Task: estimate the HSE06 hybrid DFT result for a (100) thin film of Mg4Pt2Ga3 (around 14 Å in thickness, indices relative to the ordered structure's axes, outermost Mg exchanged for In).
Answer: density of states within about 0.2 eV of the Fermi level 0.222 states/eV per atom

Task: estimate the r2SCAN meta-GGA result for the Te_Rh[0] defect (4-fold site) in trigonal Rh2Te (P31m, #157) (27-site supercell, μ_Rh at the Rh-rich limit) (remark: doubtful: a label or description may not fit the structure that was computed).
Answer: formation energy 2.61 eV